| crystal | space group | theory | density of states within about 0.4 eV of the Fermi level [states/eV per atom] | spin polarisation near the Fermi level [%] | largest spin moment on one atom [μB] |
|---|---|---|---|---|---|
| Ti3Pd4Ag | #51 | r2SCAN+D3(BJ)-ATM | 0.708 | 18.06 | 0.694 |